{"formula": "triclinic Mn4Ga5Al4Si2", "sg": "P-1", "xc": "r2SCAN", "crystal density [g/cm³]": 5.76, "signed distance to the hull of all other phases (positive above) [meV/atom]": 108, "cohesive energy E_c [eV/atom]": 3.51, "density of states at the Fermi level [per eV per atom]": 0.33}
{"formula": "Ca4Y4Mn2Fe3Zr3O24", "sg": "Cc", "xc": "r2SCAN", "calculated band gap [eV]": 0.66}
{"formula": "LaCuO3", "sg": "Pm-3m", "xc": "r2SCAN+U", "crystal density [g/cm³]": 7.32, "signed distance to the hull of all other phases (positive above) [meV/atom]": 37}
{"formula": "tetragonal Al2GeSb2", "sg": "P-421m", "xc": "r2SCAN+rVV10", "crystal density [g/cm³]": 4.41, "signed distance to the hull of all other phases (positive above) [meV/atom]": 34, "cohesive energy E_c [eV/atom]": 3.58}
{"formula": "monoclinic MgTa2O5", "sg": "C2/m", "xc": "r2SCAN", "formation energy [eV/atom]": -2.80}
{"formula": "tetragonal HoTi3Sn", "sg": "I4/mmm", "xc": "r2SCAN", "volume per atom [A^3/atom]": 21.3}
{"formula": "orthorhombic YIn2N3", "sg": "Cmc21", "xc": "r2SCAN", "total magnetic moment per atom [μ_B/atom]": 0.00}
{"formula": "monoclinic Pt3AgO", "sg": "P2/m", "xc": "r2SCAN", "volume per atom [A^3/atom]": 14.6}
{"formula": "monoclinic CuCd4O5", "sg": "P21/c", "xc": "r2SCAN+U", "volume per atom [A^3/atom]": 12.4}
{"formula": "BeTe2O3F4", "sg": "Pmn21", "xc": "G0W0 from r2SCAN (with r2SCAN's spin-orbit coupling added)", "calculated direct QP gap (G₀W₀+SOC) [eV]": 6.55, "calculated G0W0+SOC direct–fundamental gap difference [eV]": 0.13}
{"formula": "tetragonal VO", "sg": "P42/mmc", "xc": "r2SCAN+U", "highest magnetic moment on any atom [Bohr magnetons]": 1.80, "spontaneous magnetization [T]": 0.00, "energy of the lowest non-ferromagnetic order relative to the ferromagnetic state [meV per magnetic atom]": -124}
{"formula": "tetragonal Al2IrO6", "sg": "P42/mnm", "xc": "r2SCAN", "volume per atom [A^3/atom]": 9.5}
{"formula": "rhombohedral BaPbLa2Ni2Ru2O12", "sg": "R-3", "xc": "r2SCAN", "remark": "the magnetic order is undecided", "total magnetic moment per atom [μ_B/atom]": 0.15}
{"formula": "hexagonal Al2HfN3", "sg": "P63/mmc", "xc": "r2SCAN", "calculated direct band gap [eV]": 0.16}
{"formula": "YRu2O6", "sg": "Pbcn", "xc": "r2SCAN", "volume per atom [A^3/atom]": 11.5}
{"formula": "CsCe(BO3)(CN2)", "sg": "P-1", "xc": "HSE06", "calculated direct band gap [eV]": 2.44}
{"formula": "tetragonal Nb2V5BeSiB4", "sg": "P4/mcc", "xc": "r2SCAN", "G [GPa]": 170, "Young modulus [GPa]": 412}
{"formula": "orthorhombic YPt", "sg": "Cmcm", "xc": "r2SCAN", "total magnetic moment per atom [μ_B/atom]": 0.00}
{"formula": "trigonal CoNi3Ge2", "sg": "P-3m1", "xc": "r2SCAN", "crystal density [g/cm³]": 9.09, "signed distance to the hull of all other phases (positive above) [meV/atom]": 61, "cohesive energy E_c [eV/atom]": 4.57, "density of states at the Fermi level [per eV per atom]": 0.45}
{"formula": "monoclinic CrSn2O6", "sg": "P21/c", "xc": "r2SCAN+U+rVV10", "volume per atom [A^3/atom]": 11.1}
{"formula": "monoclinic CuAuCrO5", "sg": "C2/m", "xc": "r2SCAN+U", "calculated direct band gap [eV]": 0.69}
{"formula": "monoclinic Pd2O3", "sg": "P2/m", "xc": "r2SCAN", "formation energy [eV/atom]": -0.51}
{"formula": "Fe6Pd", "sg": "P4/nmm", "xc": "r2SCAN", "remark": "the magnetic order is undecided", "total magnetic moment per atom [μ_B/atom]": 0.00}
{"formula": "monoclinic LuGaHfO5", "sg": "P2/m", "xc": "r2SCAN", "formation energy [eV/atom]": -3.24}
{"formula": "Ni4VO4(BO3)", "sg": "P2/m", "xc": "HSE06", "formation energy [eV/atom]": -1.92}
{"formula": "FeCuAsI", "sg": "C2/m", "xc": "r2SCAN+rVV10", "calculated band gap [eV]": 0.00}
{"formula": "rhombohedral Cu3V2O8", "sg": "R-3m", "measured": "Cu3V2O8 (mcbirneyite, P-1): density 4.5 g/cm³ (calculated from X-ray cell)", "xc": "r2SCAN+U", "crystal density [g/cm³]": 4.93, "signed distance to the hull of all other phases (positive above) [meV/atom]": 75}
{"formula": "tetragonal TmScMn2C2", "sg": "P-4m2", "xc": "r2SCAN", "volume per atom [A^3/atom]": 14.9}
{"formula": "BiB2Se6", "sg": "P-1", "xc": "r2SCAN+rVV10", "volume per atom [A^3/atom]": 23.5}
{"formula": "monoclinic KTlBiF6", "sg": "Pc", "xc": "r2SCAN", "total magnetic moment per atom [μ_B/atom]": 0.00}
{"formula": "hexagonal NiIn2Sb3", "sg": "P63/mmc", "xc": "r2SCAN+rVV10", "formation energy [eV/atom]": -0.02}
{"formula": "orthorhombic MnFe2P3", "sg": "Pnma", "xc": "r2SCAN", "calculated band gap [eV]": 0.00}